With r²SCAN+rVV10, we obtain for a (114)-oriented alpha-HgI₂ surface (P4₂/nmc) (terminated by a half-occupied layer of I, with a half-occupied layer of Hg, a half-occupied layer of I and I beneath) an azimuthally averaged tensile surface stress of 0.0 N/m.